Simulation summary

## P42/nmc-phase Hf0.5Zr0.5O2 with 3.12% Ca cation substitution, charge-compensated by vacancies on 1.56% of O sites, plus uncompensated vacancies on another 3.12% of O sites, stress-free, one quasi-random Zr16Hf15CaO61 cell
PBEsol results
remark: not checked against measurements; the tetragonal cell is distorted, and is tetragonal only on average; the atoms moved further after the cell was relaxed, which leaves some stress
calculated band gap (counting any defect levels): 1.01 eV

## stack of MoSe2, WSe2 and WSe2 (bottom to top) in AbA BaB CbC stacking, sites lettered from the bottom, anions in capitals, strained to a common lattice
rev-vdW-DF2 results
remark: not checked against measurements
calculated band gap: 1.07 eV

## a bilayer of WSSe (Se-W-S from the bottom) on WSe2 in AbA CbC stacking, sites lettered from the bottom, anions in capitals, strained to a common lattice
HSE06 on r²SCAN+rVV10 geometries results
remark: not checked against measurements
calculated band gap: 1.88 eV

## wurtzite Al0.75Sc0.25N with Y on 8.33% of the cation sites, (0001) film at 0% biaxial strain, one quasi-random Al32Sc12Y4N48 cell
HSE06 on r²SCAN+rVV10 geometries results
remark: this method missed its lab check
calculated band gap (counting any defect levels): 4.50 eV